DFT results

Calculations on the gas-phase dissociation BH2F → BH2 + F with ωB97M-V//ωB97X-D3(BJ) (remark: not checked against measurements) yield a 0 K bond dissociation energy of 7.31 eV. Calculations on the vapor-phase elimination of atomic Cl from TaHCl to give TaH with CCSD(T)//ωB97X-D3(BJ) (remark: not checked against measurements; includes a large, rough spin-orbit shift; a ground state's spin is unsure) yield a 0 K bond dissociation energy of 4.72 eV.